Computed values

Pd2In (Pnma, #62), monocrystalline with (111) top facet, current flow in the plane of that facet and normal to [1-10], zero surface specularity; r²SCAN + a Boltzmann size-effect model (remark: not checked against measurements; its bulk resistivity comes from a calculation that missed its lab check); ρ(295 K) of a square wire, w = h = 5 nm: 27.6 uOhm cm; ρ(295 K) of a square wire, w = h = 10 nm: 17.8 uOhm cm; ρ(295 K) of a square wire, w = h = 20 nm: 12.9 uOhm cm